DFT results

HSE06 ΔSCF on r²SCAN+rVV10 geometries run on fluorinated wurtzite ZnO(10-10), with 11.9 F per nm², surface F atom (bonded to Zn, and to Ga of the adsorbate; 0.3 Å below the adsorbate-free surface's top heavy atom) beside reacted GaMe3 (split into C2H6Ga (on F and O) and CH3 (on Zn)), coverage 0.75 per nm² (remark: its lab check passed, but had no case like this; the surface is metastable, as it has a lower form; other products may be lower) finished: F 1s BE (vs. E_vac of the adsorbate-free surface, one-point calibration to experiment) = 691.31 eV
PBEsol ΔSCF on r²SCAN+rVV10 geometries run on bare m-HfO₂(001) surface, F atom (bonded to Mo; F-Mo 1.84 Å) of intact adsorbed MoF6, coverage 0.95 per nm² (remark: its lab check passed, but had no case like this; the surface is metastable, as it has a lower form; partly dissociated, with a bond stretched by over 18%; at best metastable, as a reacted form is lower; a bond of the surface opens; less sure, as electrons probably drifted into a level that the hole pulls down) finished: F 1s BE (vs. E_vac of the adsorbate-free surface, one-point calibration to experiment) = 690.56 eV